First-principles data

CuGaOS (P2_1/c), nitrogen interstitial defect (N_{i}) / a hydrogen-like model (on r2SCAN's band mass) (remark: a hydrogen-like estimate) / acceptor ionization energy ΔE_A from the valence band edge: 0.13 eV
Bi4As2Se3 (P-3m1), substitutional calcium impurity at the bismuth site (Ca_{Bi}) / a hydrogen-like model (on r2SCAN+rVV10's band mass) (remark: a hydrogen-like estimate) / acceptor ionization energy ΔE_A from the valence band edge: 0.00 eV / ionization energy of the deepest defect level, measured from the nearer band edge: 0.00 eV
CdZn4Te5 (P3m1), Ag on Zn's site / r2SCAN+rVV10, against HSE06's band edges (remark: with a trapped carrier that spread in a larger cell) / acceptor ionization energy ΔE_A from the valence band edge: 0.41 eV / ionization energy of the deepest defect level, measured from the nearer band edge: 0.41 eV
Mg2Si2As3P (C2), Cu on Mg's site / r2SCAN, against HSE06's band edges / acceptor ionization energy ΔE_A from the valence band edge: 0.75 eV / ionization energy of the deepest defect level, measured from the nearer band edge: 0.75 eV / defect-related photoluminescence (PL) peak energy: 0.98 eV / classical energy barrier to non-radiative capture at the defect: 2.40 eV